DFT results

r2SCAN run on MgPt5Ag3 (space group P31m, No. 157) finished: mass per unit volume = 15.40 g/cm³, energy above the convex hull of competing phases = 84 meV/atom, atomization energy per atom = 4.52 eV per atom, density of states at the Fermi level = 0.51 per eV per atom
r2SCAN run on Li4CaMg2Si2N6 (space group C2/m, No. 12) finished: mass per unit volume = 2.82 g/cm³, energy above the convex hull of competing phases = 53 meV/atom, atomization energy per atom = 4.37 eV per atom
r2SCAN run on KCuGeS3 (space group P2221, No. 17) finished: mass per unit volume = 3.53 g/cm³, energy above the convex hull of competing phases = 46 meV/atom, atomization energy per atom = 3.63 eV per atom
r²SCAN+rVV10 run on CaAu2Te2 (space group I41/amd, No. 141) finished: mass per unit volume = 7.93 g/cm³, energy above the convex hull of competing phases = 149 meV/atom, atomization energy per atom = 3.59 eV per atom